DFT results

Task: estimate the RPBE//rev-vdW-DF2 result for CH2CHCH2* scission to CH2CHCH* + H* over Ni-terminated δ-phase Ni2Si (100) (lattice axes b < a < c) carrying 5.7 preadsorbed SiCl per nm² (supercell area of 1.05 nm²) (remark: not checked against measurements; the layer rearranges into a higher form than its reference, and a lower one may exist).
Answer: ΔE_r (each adsorbed species calculated separately) 0.63 eV

Q: What does optB88-vdW//rev-vdW-DF2 give for the surface dissociation step CCHCHC(ad) → 2 CHC(ad) on RuAl(110), Al/Ru termination (remark: not checked against measurements)?
A: The ΔE_r (each adsorbed species calculated separately) is 0.37 eV.

Q: What does optB88-vdW//rev-vdW-DF2 give for the reaction ZrI2* → ZrI* + I* on Al-terminated D023-ZrAl3(110) (remark: this method puts whole depositions too far uphill)?
A: The ΔE_r (each adsorbed species calculated separately) is 0.09 eV.

Q: What does RPBE//rev-vdW-DF2 give for the reaction OH* → H* + O* on Si-terminated tetragonal MoSi2(112) precovered with 7.3 O per nm² (1.24 nm² cell) (remark: not checked against measurements; the surface itself rearranges; the layer rearranges into a lower form than its reference; the layer has a lower arrangement that the search missed; may include a further rebuilding of the surface; the products may have a lower form, or attract)?
A: The ΔE_r (each adsorbed species calculated separately) is -0.46 eV.

Q: What does RPBE//rev-vdW-DF2 give for SiFCH3* → SiCH3* + F* on the Si-terminated Mo5Si3(110) surface (remark: not checked against measurements)?
A: The ΔE_r (each adsorbed species calculated separately) is 0.27 eV.

Task: estimate the rev-vdW-DF2//r²SCAN+rVV10 result for the reaction Si2Cl6 → SiCl3* + SiCl3* (dissociative adsorption; SiCl3 = trichlorosilyl) on bare MgO(100) facet (1.41 nm² supercell) (remark: not checked against measurements).
Answer: energy change on going from the separated reactants to the product -1.19 eV

Task: estimate the rev-vdW-DF2 result for Si2H6* → 2 SiH3* on Si-terminated Mo3Si(110) with 3.0 CO/nm² preadsorbed (supercell area of 1.35 nm²) (remark: not checked against measurements; an adsorbate has partly split).
Answer: ΔE_r (each adsorbed species calculated separately) -0.72 eV

Task: estimate the r²SCAN+rVV10//rev-vdW-DF2 result for the reaction SiCl* → Cl* + Si* on Ru/Si-terminated CsCl-type RuSi(110) precovered with 14.4 Si per nm² (supercell area of 0.97 nm²) (remark: not checked against measurements; the surface itself rearranges; an adsorbed state may be short-lived).
Answer: ΔE_r (each adsorbed species calculated separately) 0.22 eV

Q: What does RPBE//rev-vdW-DF2 give for CH3CH2I(ads) → CH3CHI(ads) + H(ads) on Rh(111) with 1.3 nm⁻² of preadsorbed hexafluoroacetylacetonate (1.57 nm² cell, hfac: hexafluoroacetylacetonate) (remark: not checked against measurements)?
A: The ΔE_r (each adsorbed species calculated separately) is 0.18 eV.

Task: estimate the optB88-vdW//rev-vdW-DF2 result for the reaction BH2OC(CH3)(CHC(CH3)(O))* → BHOC(CH3)(CHC(CH3)(O))* + H* on Ir(211) (remark: not checked against measurements; a bond is so stretched that an adsorbate may be little more than its pieces; a lower, chelated state may have been missed).
Answer: ΔE_r (each adsorbed species calculated separately) -0.58 eV

Q: What does r²SCAN+rVV10 give for the reaction Sr-O + H2 → Sr-H + H-O of one molecule with one Sr-O bond in SrTiO3 with an amorphous structure (one scissile bond of 2.55 Å picked for a low-energy TS, attacked Sr centre bearing 8 O, departing O bearing 2 Ti and 2 Sr at 99°, 118° and 155° to the scissile bond) (remark: this method missed its lab check on reaction energies; a learned potential made the glass; other bonds change too; the search is unsure in glasses with a metal; reducing the cations instead may be far more favourable; the attacked bond doesn't fully break)?
A: The ΔE_rxn (vs. free molecule + empty glass, negative = favourable) is 0.26 eV.

Q: What does r²SCAN+rVV10//rev-vdW-DF2 give for the reaction AlH* → Al* + H* on Al/Cu-terminated η2-CuAl(001) (axes b < c < a) (remark: this method puts whole depositions too far uphill)?
A: The ΔE_r (each adsorbed species calculated separately) is 0.30 eV.

Task: estimate the optB88-vdW//rev-vdW-DF2 result for bond scission in Ta(CH3O)4(NH)* to give Ta(CH3O)3(NH)* and CH3O* on the N-terminated ε-TaN(10-11) slab (remark: this method puts whole depositions too far uphill).
Answer: ΔE_r (each adsorbed species calculated separately) -1.15 eV

Task: estimate the HSE06-D3(BJ)//r²SCAN+rVV10 with a ωB97M-V cluster correction result for the etch step (*Si)GeF3 + *Ge-F → *Si + *Ge + GeF4(g) (GeF4 leaving, with a neighbour's F; once the site has reacted with 2 F2) on (2×1) Si0.5Ge0.5(100) with one fluorine atom chemisorbed on each atom of the surface dimers (at the Ge that starts bonded to F at 1.70, F at 1.76, F at 1.76, F at 2.27 and Si at 2.37 Å, whose 2.37 Å bond breaks, 1.22 nm² cell) (remark: r2SCAN+rVV10 missed its lab check on desorption; may include the relief of strain in an etched pit; one random arrangement of the alloy).
Answer: ΔE_r (final state: separated products) 1.85 eV and desorption energy of the gas-phase product 0.44 eV

Q: What does RPBE//rev-vdW-DF2 give for the reaction Al(CH3)2(Cp)* → Al(CH3)(Cp)* + CH3* on Al-terminated Ni2Al3(10-11) (remark: this method puts whole depositions too far uphill; an adsorbate's ring lies on the surface, and has nearly left its metal)?
A: The ΔE_r (each adsorbed species calculated separately) is -0.32 eV.

Task: estimate the rev-vdW-DF2//r²SCAN+rVV10 result for the etch step (*As)(*AsH)(*F)InF2 → the surface without it + InF3(g) (InF3 leaving; once the site has reacted with 3 HF) on InAs (110) surface, no adsorbates (1.57 nm² supercell) (remark: not checked against measurements; it's only for a move to another site).
Answer: ΔE_rxn (to adsorbed products) 0.07 eV